Computed values

Compound & Symmetry & Case & Theory & Remark & Result \\
\hline
B3-type AlN with cation-site occupancies of 4.17% Zn and 4.17% Hf & - & stress-free, one quasi-random Al44Zn2Hf2N48 cell & HSE06 on r²SCAN+rVV10 geometries & not checked against measurements & ΔE$_{VBM}$ with respect to the wurtzite phase (aligned at anion sites) 0.64 eV; CBM offset from the wurtzite phase with alignment at the anions -1.17 eV \\
a-InZnO (In:Zn = 1:5) & - & O atom (bonded to 2 In and 2 Zn; 3.06 Å from the defect) at an O vacancy holding two H (charge +2; as one H on metal and a hydroxyl; the missing O was bonded to 3 In; nearest metals In at 2.1 Å, In at 2.2 Å, In at 2.9 Å, Zn at 3.5 Å and In at 3.6 Å) & DFT (r2SCAN) & not checked against measurements; a learned potential made the glass; without the cell's charged background, about 0.2 eV higher per unit of positive charge; with the core hole its sign may differ & initial-state O 1s binding energy relative to the average for oxygen in the defect-free film 0.18 eV; initial-state O 1s core-level binding energy shift relative to the same atom in the defect-free structure 0.15 eV \\
normal Si–Si bond in the vicinity of the Si$_{0.5}$Ge$_{0.5}$(001)/SiO$_2$ interface (Si$_{0.5}$Ge$_{0.5}$ at the in-plane lattice constant of Si) & - & 1.4 Å into the Si0.5Ge0.5 from interface 1, at a site bonded to 1 Ge + 1 O + 2 Si & TASK & one site in one model; one charge is only metastable; the same calculation in HSE06 missed its lab check & E(+2/0) − E$_V$, with E$_V$ of Si$_{0.5}$Ge$_{0.5}$ -1.56 eV; E(0/-1) − E$_V$, with E$_V$ of Si$_{0.5}$Ge$_{0.5}$ 0.77 eV \\
single gas-phase pair of neutral Mg and Zn atoms & - & lowest electronic state found, spin-unrestricted & scalar-relativistic r²SCAN & - & net unpaired electron count at an internuclear distance of 2 Å 0.00; net unpaired electron count at an internuclear distance of 2.2 Å 0.00; net unpaired electron count at an internuclear distance of 2.4 Å 0.00; net unpaired electron count at an internuclear distance of 2.6 Å 0.00; net unpaired electron count at an internuclear distance of 2.8 Å 0.00; net unpaired electron count at an internuclear distance of 3 Å 0.00 \\
a-InGaO (In:Ga = 1:1) & - & 108 O atoms, defect-free, quenched sample 3 & DFT (r2SCAN) & not checked against measurements; a learned potential made the glass & mean initial-state ΔE$_B$(O 1s) for the 5 sites with O–Ga coordination number 3 (zero at the mean of all O sites) -0.07 eV; average initial-state chemical shift in O 1s binding energy for the 28 atoms coordinated to 2 In and 1 Ga, with respect to the mean over all oxygen atoms -0.23 eV; average initial-state chemical shift in O 1s binding energy for the 5 atoms coordinated to 2 In and 2 Ga, with respect to the mean over all oxygen atoms 0.15 eV; average initial-state chemical shift in O 1s binding energy for the 17 atoms coordinated to 3 In and 1 Ga, with respect to the mean over all oxygen atoms 0.27 eV; mean initial-state ΔE$_B$(O 1s) for the 8 sites with O–In coordination number 4 (zero at the mean of all O sites) -0.02 eV; average initial-state chemical shift in O 1s binding energy for the 38 atoms coordinated to 1 In and 2 Ga, with respect to the mean over all oxygen atoms 0.04 eV \\
SiFI(ads) → SiI(ads) + F(ads) on CoSi(100) with mixed Co/Si termination & - & - & rev-vdW-DF2 & not checked against measurements & reaction energy with each species adsorbed separately 0.17 eV \\
C2H4 adsorbed on hydroxylated rutile SnO2(110), with 4.7 terminal OH and 4.7 bridging OH per nm² & - & coverage 0.78 per nm², intact & rev-vdW-DF2//r²SCAN+rVV10 & not checked against measurements; depends on the slab's thickness & adsorption energy (negative if bound) -0.26 eV \\
gas-phase reaction SiH3Me + HF → SiH3F + CH4 & - & - & ωB97M(2)//PBE0-D3(BJ) & not checked against measurements; the barrier from the reactants' complex may be much higher & single-step enthalpy of the transition state relative to separated reactants at 298 K 153.2 kJ/mol \\
gas-phase dissociative electron attachment e⁻ + HfCl2(NEt2) → HfCl(NEt2)⁻ + Cl & - & - & PBE0-D3(BJ)//ωB97X-D3(BJ) & not checked against measurements & thermochemical onset at 0 K 4.71 eV \\
fully passivated Si(100)-2×1 with one OH on each dimer atom along one side of the row and one H on each along the other & - & band of the O-H stretch of OH bonded to Si (one mode per cell) at the reacting site after the step O-H* + HfCl4 → O-HfCl3* + HCl, 1.2 nm² cell & DFT-PBEsol & the product may have lower forms & average length of the stretching bonds 0.973 angstrom \\
HfSiO4 & I41/amd & vacancy of Hf, charge -1, spin 1/2, about C1 symmetry, nucleus: Si with 4 O at 1.58 to 1.66 Å, 3.24 Å from the atom with the most spin & PBEsol on HSE06 geometries & this charge is never the stable one; the isotropic part lacks core polarization & Fermi-contact hyperfine coupling a for silicon-29 4.22 MHz; anisotropic HF interaction constant b for ²⁹Si (defined by A∥ = a + 2b) -0.22 MHz \\
polar Pca2₁ phase of Hf$_{0.5}$Zr$_{0.5}$O$_2$ with 6.25 cat.% Ce & - & (111) film at +1% biaxial strain, one quasi-random Hf15Zr15Ce2O64 cell, uniform polarization reversal through the tetragonal structure & HSE06 on r²SCAN+rVV10 geometries & - & computed electronic band gap (at the transition state) 4.1 eV \\
Ir & Fm-3m & A step (close-packed, with a square microfacet) on the (111) surface, unreconstructed, one layer high, from the vicinal (335) surface with terraces 8.6 Å wide & LDA on rescaled PBEsol geometries & the same calculation in r2SCAN+rVV10 missed its lab check & step energy per repeat unit along the edge 741 meV; step line energy 273.8 meV/Å \\
clean Ru(0001) & - & reaction HfCl4 → HfCl3* + Cl* at a full inhibitor layer of HCOOH (bound by HCOOH → CHO2* + ½ H2; 7.6 per nm²), 1.57 nm² cell & optB88-vdW//r²SCAN+rVV10 & not checked against measurements; from a constrained structure, not a true saddle; the inhibitors move aside, over an unknown barrier & TS energy relative to separated reactants 0.27 eV; reaction barrier from the adsorbed state 1.13 eV; ΔE$_{TS}$ = E$_{TS}$(with inhibitor) − E$_{TS}$(without inhibitor), best site on each surface 2.52 eV \\
clean Mo(110) & - & reaction [C5H13O2Si]* + Mo(PhEt)2 → [C5H13O2Si]Mo(PhEt)* + PhEt (Mo(PhEt)2 = bis(ethylbenzene)molybdenum) at a full inhibitor layer of trimethoxy(propyl)silane (bound by Si(nPr)(OMe)3 → SiC5H13O2* + CH2O* + ½ H2; 2.0 per nm²), 1.54 nm² cell & rev-vdW-DF2//r²SCAN+rVV10 & not checked against measurements & E(separated products) − E(separated reactants) 1.12 eV \\
SiHOCH(CH$_2$N(CH$_3$)$_2$)(CH$_3$)* → SiH* + dmap* on the Ni/Si-terminated NiSi(111) surface & - & dmap: 1-dimethylamino-2-propoxide & harmonic transition-state theory on RPBE//rev-vdW-DF2 & the saddle has no imaginary mode on a rigid slab; the barrier may be too low, as DFT didn't follow the whole path & lg(k$_{rev}$/s⁻¹) at 300 °C, site-normalised, unit coverages 1.5 \\
a-InGaZnO$_4$ at a low density of 5.53 g/cm³ & - & H atom (neighbours Ga at 1.62 Å (which has 3 O), In at 2.10 Å (4 O); nearest O at 2.60 and 2.69 Å) at an O vacancy holding one H (charge 0; as H on metal; the missing O was bonded to 2 In and 1 Ga; nearest metals In at 1.9 Å, Ga at 2.0 Å, In at 2.2 Å, Zn at 3.9 Å and Zn at 3.9 Å) & LAK on r²SCAN geometries & not checked against measurements; a learned potential made the glass; this form is never the stable one in HSE06 & isotropic hyperfine coupling a$_{iso}$(¹H) 83.9 MHz; smallest-magnitude principal value of the ¹H hyperfine tensor 78.7 MHz; principal value of A(¹H) with the second-largest magnitude 81.7 MHz; largest-magnitude principal value of the ¹H hyperfine tensor 91.4 MHz \\
amorphous Si$_{46}$N$_{32}$C$_{26}$H$_{28}$ (SiCN:H, [H] = 21 at.%) & - & reaction Si-N + H2O → Si-OH + H-N of one molecule with one Si-N bond, at one 1.79 Å bond picked for a low transition state and for a low product, with the attacked Si bonded to 1 H and 3 N, and the leaving N to 3 Si at angles of 89° and 120° to the bond & PBE0-D3(BJ) on r²SCAN+rVV10 geometries & barely checked against measurements; the glass is a bond-switching model; this glass's gap and easiest reactions may be those of defects; probably about 0.2 eV too low, to judge by coupled cluster on molecules; the highest of 2 saddles & reaction barrier measured from the free molecule and the empty glass 0.27 eV; barrier height from the molecule's lowest-energy configuration adjacent to the bond 0.92 eV \\
a-InZnO (In:Zn = 1:1) & - & O atom (neighbours Zn at 2.04 Å (which has 4 O), In at 2.07 Å (5 O), In at 2.14 Å (5 O), In at 2.28 Å (6 O)), defect-free, quenched sample 3, 1 eV broadening, energy scale calibrated to ZnO's measured peak & r²SCAN with a full core hole & not checked against measurements; a learned potential made the glass & O K-edge absorption cross section at the 1st of 2 peaks 1.01 Mb; O K-edge absorption cross section at the 2nd of 2 peaks 0.84 Mb \\
CoSi2 & Fm-3m & interstitial Cr & DFT-PBEsol & - & m$_{loc}$(Cr defect), sign relative to the total moment of the cell 1.07 μ_B \\
gaseous BeMe2⁺ & - & doublet, cation of: dimethylberyllium & ωB97X-D3(BJ) & - & zero-point vibrational energy 1.854 eV \\
AlH2(N(CH3)2) adsorbed on Al/Ir-terminated IrAl(110) & - & - & rev-vdW-DF2 & a bond is so stretched that an adsorbate may be little more than its pieces & smallest bond length between Al of the adsorbate and Ir of the surface 2.44 angstrom; shortest bond from adsorbate Al to surface Al 2.79 angstrom; smallest bond length between H of the adsorbate and Ir of the surface 1.65 angstrom; r(Al–N) within the adsorbate 1.77 angstrom; r(C–N) within the adsorbate 1.46 angstrom \\
gaseous SnMe3(OiPr) & - & name: isopropoxotrimethyltin & ωB97M-V//ωB97X-D3(BJ) & not checked against measurements; the ion is at best metastable & EA_ad -0.32 eV; vertical photodetachment energy of the anion 1.39 eV \\
gas-phase elimination of the NH$_2$⁻ anion from P(NH$_2$)$_2$⁻ to leave P(NH$_2$) & - & - & ωB97M-V//ωB97X-D3(BJ) & not checked against measurements; a ground state's spin is unsure & dissociation energy (T = 0 K) 3.04 eV \\